Calculated properties

ordered ZnGe0.5Si0.5N2 in I-42m, -3% uniaxial strain along [001], other dimensions held by GW (G₀W₀@r2SCAN) => theoretical energy band gap 3.64 eV
Mg2CdSe2Te in Cmc21, -3% uniaxial strain along [100] by r2SCAN+D3(BJ) => theoretical energy band gap 2.34 eV
ordered Y3Al0.5Ga0.5Se2 in C2/m, +1.5% biaxial strain in the (001) plane, other dimensions held by r2SCAN meta-GGA => theoretical energy band gap 0.00 eV
BaYAu2 in P4/mmm by LDA+SOC => theoretical energy band gap 0.00 eV
Be2SrN2 in I4/mcm by DFT-LDA => theoretical energy band gap 2.02 eV
NiTeSe in P3m1 by HSE06 hybrid DFT => theoretical energy band gap 0.00 eV
ZnGa2ZrN4 in I-4 by HSE06 hybrid DFT => theoretical energy band gap 3.67 eV
IrFeSi2 in P4/mmm by SCAN => theoretical energy band gap 0.00 eV
MgRhAgGa in F-43m by r2SCAN+SOC => theoretical energy band gap 0.00 eV
2H-barium nickel trioxide in P6_3/mmc, -1% uniaxial strain along [0001] by HSE06 hybrid DFT => theoretical energy band gap 3.34 eV
HfZr2C2 in C2/m by GGA-PBEsol (remark: doubtful: it relaxed to a cell whose proportions differ from the given one's by over 8%) => theoretical energy band gap 0.00 eV
CoPd2Al3 in P4/mmm by LDA+SOC => theoretical energy band gap 0.00 eV
WY6O12 in R-3, +3% biaxial strain in the (11-20) plane by optB88-vdW => theoretical energy band gap 3.21 eV
LaAuZnAl2 in I-4m2 by HSE06 hybrid DFT => theoretical energy band gap 0.00 eV
WNbTa2C2 in P3m1 by DFT-LDA => theoretical energy band gap 0.00 eV
AuNaK2O in P4/mmm by TPSS => theoretical energy band gap 0.90 eV